Computed values

gas-phase reaction GePhCl3 → GeCl3 + Ph
functional: PBE0-D3(BJ)
R(Ge-C_LG) in the reactant, LG = leaving group: 1.915 Å
total Wiberg-Mayer bond order to the leaving ligand: 0.86
inverse compliance constant of the breaking bond: 288 N/m
sum of Bader atomic charges over the leaving ligand in the reactant: -0.26 e
ΔE_elec for dissociation into unrelaxed fragments: 369 kJ/mol